Simulation summary

At the WC level, SrCoNO2 [No. 123] (+2.4% [110] uniaxial strain) shows a density of states within about 0.2 eV of the Fermi energy of 0.706 states/eV per atom and a maximum local spin moment of 0.486 Bohr magnetons.
At the PBEsol level, Cu3PS4 [No. 6] (under biaxial strain of -0.8% in the (001) plane) shows a density of states within about 0.2 eV of the Fermi energy of 0.368 states/eV per atom and a strain energy per atom of 1.453 meV per atom.
At the r2SCAN+rVV10 level, SrAg4AsSb [No. 160] (-0.8% [0001] uniaxial strain) shows a density of states within about 0.2 eV of the Fermi energy of 0.127 states/eV per atom.
According to PBEsol, TiCrN2 [No. 156] has a density of states within about 0.2 eV of the Fermi energy of 0.687 states/eV per atom, a mean Fermi speed of 3.259 10⁵ m/s, a spin polarization P close to the Fermi level of -17.84 % and a maximum local spin moment of 2.051 Bohr magnetons.
At the PBEsol level, MoReS2Te2 [No. 187] shows a density of states within about 0.2 eV of the Fermi energy of 0.422 states/eV per atom.
According to LDA, Co2Pd [No. 164] (biaxially strained by +1.5% in the (0001) plane, cell otherwise fixed) has a density of states within about 0.2 eV of the Fermi energy of 0.915 states/eV per atom, a mean Fermi speed of 3.606 10⁵ m/s, a spin polarization P close to the Fermi level of -58.98 %, a maximum local spin moment of 1.702 Bohr magnetons, a strain energy per atom of 9.212 meV per atom and an average in-plane stress (tensile positive) of 8.049 GPa.
According to PBE, Al2WMo [No. 12] (under biaxial strain of -1% in the (001) plane) has a density of states within about 0.2 eV of the Fermi energy of 0.533 states/eV per atom and a mean Fermi speed of 6.454 10⁵ m/s.
According to PBE, Zr2SiN3 [P-3m1] (remark: doubtful: the average over energy may be far from the value at the Fermi level itself, and can even change the other way) has a density of states within about 0.2 eV of the Fermi energy of 0.344 states/eV per atom.
According to PBEsol, IrSn2 [No. 225] has a density of states within about 0.2 eV of the Fermi energy of 0.445 states/eV per atom, a mean Fermi speed of 7.433 10⁵ m/s, a G_H of 36.50 GPa, a modulus of elasticity (Hill average) of 100.0 GPa, an elastic constant C11 of 183.1 GPa and an elastic constant C12 of 101.4 GPa.
At the LDA+SOC level, Si4Ge3C [No. 215] (under biaxial strain of +1% in the (111) plane) (remark: doubtful) shows a density of states within about 0.2 eV of the Fermi energy of 0.062 states/eV per atom.
At the r2SCAN level, Ti4AlC2Bi [No. 187] shows a density of states within about 0.2 eV of the Fermi energy of 0.413 states/eV per atom.
According to revPBE, In2CuSn [No. 156] has a density of states within about 0.2 eV of the Fermi energy of 0.480 states/eV per atom and a mean Fermi speed of 8.737 10⁵ m/s.
According to vdW-DF2, Au8S [No. 216] has a density of states within about 0.2 eV of the Fermi energy of 0.143 states/eV per atom.
According to LDA, SnPdSe4 [P2/m] has a density of states within about 0.2 eV of the Fermi energy of 0.259 states/eV per atom.
According to PBE, ZrV3N4 [No. 166] (2 GPa) (remark: doubtful) has a density of states within about 0.2 eV of the Fermi energy of 0.742 states/eV per atom.
At the LDA level, BaSnO2S [P4/mmm] (at 1.5 GPa) (remark: doubtful) shows a density of states within about 0.2 eV of the Fermi energy of 0.101 states/eV per atom.